First-principles data

Q: What does r²SCAN give for hexagonal TiAgAl2 (P-6m2, no. 187)?
A: The resistivity times mean free path, ρλ (in the basal plane) is 13.37 10⁻¹⁶ Ω m², the resistivity times mean free path, ρλ (along c) is 40.64 10⁻¹⁶ Ω m², the Poisson's ratio (Hill average) is 0.256, the longitudinal speed of sound in a polycrystal is 6.170 km/s, the transverse speed of sound in a polycrystal is 3.533 km/s and the elastic Debye temperature is 461.0 K.